First-principles data

With AM05, we obtain for Pd2Cd3In3 (space group Amm2) (remark: doubtful: it includes the strain energy of another functional's geometry) an excess enthalpy over a mechanical mixture of Cmcm PdIn3 and Cmcm PdCd3 of -11.94 meV per atom.